DFT results

At the PBEsol level, the (001) surface of LuVO3 perovskite (film thickness 5.1 Å) shows a mean density of states in a window of roughly ±0.2 eV centred on EF of 0.559 states/eV per atom, a spin polarisation of the electronic states near the Fermi level of 98.95 % and a maximum local spin moment of 1.450 μ_B.
According to MS-PBEl, the (010) surface of orthorhombic ZrNbSi (space group Pnma) (film thickness 3.6 Å) has a mean density of states in a window of roughly ±0.2 eV centred on EF of 0.756 states/eV per atom.
According to vdW-DF-C09, the (311) surface of Pd3In (space group Pm-3m) (7.2 Å film) has a mean density of states in a window of roughly ±0.2 eV centred on EF of 0.768 states/eV per atom.
At the LDA level, the (100) surface of monoclinic V10Mn (space group C2/m) (film thickness 13.7 Å) shows a mean density of states in a window of roughly ±0.2 eV centred on EF of 1.378 states/eV per atom.
According to HSE12s, tetragonal Mg4Zr5 (space group I4/mmm) has a mean density of states in a window of roughly ±0.2 eV centred on EF of 0.912 states/eV per atom.
At the rev-vdW-DF2 level, the (11-20) surface of Hf2CSb (space group R-3m) (6.8 Å film) shows a mean density of states in a window of roughly ±0.2 eV centred on EF of 0.489 states/eV per atom.
At the HSE06+D3(BJ) level, a two-dimensional structure of monoclinic TaSn2S4Se2 (space group C2/m) (2-layer) shows a mean density of states in a window of roughly ±0.2 eV centred on EF of 0.154 states/eV per atom.
At the HSE06 level, MgScIr2Ga2 (space group P-3m1) shows a mean density of states in a window of roughly ±0.2 eV centred on EF of 0.187 states/eV per atom.
At the r2SCAN+SOC level, the (10-10) surface of trigonal SrAgCu2Sb2 (space group P-3m1) (film thickness 7.6 Å) shows a mean density of states in a window of roughly ±0.2 eV centred on EF of 0.421 states/eV per atom.
At the HSE06 level, the (010) surface of orthorhombic PdIrTe3 (space group Cmc2_1) (film thickness 10.4 Å) shows a mean density of states in a window of roughly ±0.2 eV centred on EF of 0.438 states/eV per atom.
According to HSEsol, a slab cut parallel to the (10-10) plane of BaSr (thickness of about 11 Å, with substitution of the outermost Ba by Eu) has a mean density of states in a window of roughly ±0.2 eV centred on EF of 1.041 states/eV per atom, a spin polarisation of the electronic states near the Fermi level of 6.70 % and a maximum local spin moment of 7.269 μ_B.
At the HSE12 level, hexagonal ScPtSn (space group P6_3mc) shows a mean density of states in a window of roughly ±0.2 eV centred on EF of 0.519 states/eV per atom.